near-interface oxygen vacancy with H and F added to it in the a-SiO2/a-InGaZnO4 stack (model 2), in the amorphous SiO2, 1.7 Å away from interface 1 by HSE06 hybrid DFT (remark: one site in one model; includes a wider rearrangement of the stack; the defect moves or rebonds away from this site; not checked against measurements) → binding energy (positive if bound) relative to a free H atom and a free F atom (charge +2 before and after) 7.94 eV, binding energy (positive if bound) relative to a free H atom and a free F atom (Fermi level at the VBM of amorphous InGaZnO4) 7.94 eV, binding energy (positive if bound) relative to a free H atom and a free F atom (Fermi level at mid-gap of amorphous InGaZnO4) 7.94 eV